We ran r2SCAN with HSE06 band edges on interstitial Al (Al_i) in 3R-AlCuO2 (remark: further charges may be stable) and found that its number of singly occupied orbitals in the +3 charge state is 0.00, its number of singly occupied orbitals in the +2 charge state is 1 and its number of singly occupied orbitals in the +1 charge state is 0.00. We ran r2SCAN with HSE06 band edges on orthorhombic AsCu3S4 in Pmn2_1 and found that its p-type Fermi-level pinning energy relative to the valence band maximum is -1.13 eV and its n-type doping limit (E_CBM − EF) is 0.42 eV.